RPBE//rev-vdW-DF2 run on elementary step *CH₂CH → *C₂H₂ + *H on the Ni/Si-terminated (010) facet of NiSi in the cell setting with b < a < c finished: activation barrier from the adsorbed reactant = 0.79 eV
transition-state theory on optB88-vdW//r2SCAN+rVV10 run on AlN(0001) terminated by 75% Al-NH₂ and 25% Al-NH₃, following the surface step N-H(s) + MoOCl₄ → N-MoOCl₃(s) + HCl, reaction MoOCl3* + H2 → MoHOCl2* + HCl, 1.00 nm² cell, gas at 10 Pa (remark: not checked against measurements; the polar slab has an unscreened field; the precursor's own reaction is doubtful; the reference surface relaxed to a lower form) finished: Arrhenius activation energy of the reaction from the adsorbed state (250 °C) = 0.89 eV, log10 of the rate constant of the reaction from the adsorbed state in s⁻¹ (250 °C) = 1.5, log10 of the reverse rate constant in s⁻¹ (250 °C) = 12.2, Arrhenius activation energy of desorption of the gaseous product (250 °C) = 0.57 eV, log10 of the rate constant of desorption of the gaseous product in s⁻¹ (250 °C) = 9.8, log10 of the reaction probability per collision (250 °C) = -13.3
HSE06 on r2SCAN+rVV10 geometries run on antipolar orthorhombic Pbca HfO₂ with a lead cation fraction of 6.25% and a compensating oxygen-vacancy concentration of 3.12% of O sites, stress-free, one quasi-random Hf30Pb2O62 cell (remark: not checked against measurements) finished: highest filled level relative to the polar Pca21 phase's (aligned at the anions) = -0.03 eV, lowest empty level relative to the polar Pca21 phase's (aligned at the anions) = 0.07 eV
RPBE//rev-vdW-DF2 run on the reaction Mo(CO)3* → Mo(CO)2* + CO* on Mo(110) (remark: this method puts whole depositions too far uphill) finished: reaction energy (each species adsorbed separately) = 0.21 eV
LAK on r2SCAN geometries run on amorphous InGaZnO4, O atom (neighbours Zn at 1.95 Å (which has 4 O), In at 2.18 Å (5 O), In at 2.21 Å (4 O), In at 2.26 Å (5 O); 3.16 Å from the defect) at an O vacancy (charge +1; the missing O was bonded to 2 In and 1 Zn; nearest metals In at 1.9 Å, In at 2.2 Å, Zn at 2.5 Å, Ga at 3.4 Å and Ga at 3.6 Å) (remark: a learned potential made the glass; this form is never the stable one in HSE06) finished: net s spin on the atom (in its PAW sphere) = 0.004 electrons, net p spin on the atom (in its PAW sphere) = 0.039 electrons
ωB97X-D3(BJ) run on gaseous IrBr(CO)3⁻, doublet, anion of: bromotricarbonyliridium finished: Hirshfeld charge on the Ir atom = -0.11 e, Hirshfeld charge on the Br atom = -0.40 e, least positive Hirshfeld charge on one carbonyl ligand = -0.17 e, most positive Hirshfeld charge on one carbonyl ligand = -0.16 e, Hirshfeld spin population on the Ir atom = 0.26, Hirshfeld spin population on the Br atom = 0.08
one-shot HSE06 on r2SCAN+rVV10 orbitals and geometries run on free-standing wurtzite (P6_3mc) GaN(101̄0) slab with 6 cation layers, 2×1 cell, with 2 HCl taken up on each face per 33 Å² cell (remark: not checked against measurements; sensitive to the arrangement of H; the k-mesh can miss a band edge) finished: electron affinity (from the bulk band edge, mean of both faces) = 5.04 eV
PBEsol + transition-state theory with r2SCAN vibrations run on Al3Sc (Pm-3m), 0.2 at.% excess Al (remark: the same calculation in r2SCAN missed its lab check on diffusion in compounds; a lower path may exist) finished: Arrhenius activation energy at 300 °C of the net-transport (not tracer) diffusivity of whole formula units = 3.39 eV, log10 of the net-transport (not tracer) diffusivity of whole formula units in cm²/s at 100 °C = -46.8, log10 of the net-transport (not tracer) diffusivity of whole formula units in cm²/s at 300 °C = -31.1, log10 of the net-transport (not tracer) diffusivity of whole formula units in cm²/s at 400 °C = -26.6